Calculated properties

tetragonal Al2TiLa3O9 (No. 123) was studied in PBEsol, where its magnetic moment per atom equals 0.05 Bohr magnetons per atom.